{"compound": "H9MgRe", "space_group": "P-6", "method": "r2SCAN meta-GGA", "cell volume per atom [A^3/atom]": 11.0}